Q: What does DFT (r2SCAN) give for Pd6Ge2Sb [P-62m]?
A: The bulk modulus is 148 GPa.

Task: estimate the DFT (r2SCAN) result for ScMgZr6 [Amm2].
Answer: bulk modulus 82 GPa

Q: What does DFT (r2SCAN) give for Cs$_2$H$_2$P$_2$O$_7$ [C2/c]?
A: The bulk modulus is 25 GPa.

Q: What does DFT (r2SCAN) give for Pd$_4$Pt$_3$Sn [C2/m]?
A: The bulk modulus is 207 GPa.

Task: estimate the DFT (r2SCAN) result for Sr2PtSbO6 [C2/m].
Answer: bulk modulus 121 GPa

Task: estimate the r2SCAN+rVV10 result for InAlSb2 [R3m].
Answer: bulk modulus 51 GPa

Task: estimate the DFT (r2SCAN) result for ordered SrZn$_2$In$_{0.5}$Ga$_{1.5}$ [P$\bar{4}$m2].
Answer: bulk modulus 57 GPa

Task: estimate the DFT (r2SCAN) result for BaSr2Au6 [P6/mmm].
Answer: bulk modulus 55 GPa

Q: What does DFT (r2SCAN) give for WSb$_2$O$_6$ [P2$_1$]?
A: The bulk modulus is 55 GPa.

Q: What does DFT (r2SCAN) give for Mg$_2$InSbO$_6$ [R3]?
A: The bulk modulus is 167 GPa.

Q: What does DFT (r2SCAN) give for TiVWCr [F$\bar{4}$3m]?
A: The bulk modulus is 185 GPa.

Q: What does DFT (r2SCAN) give for YSc$_2$HfAs$_4$ [P2/m]?
A: The bulk modulus is 98 GPa.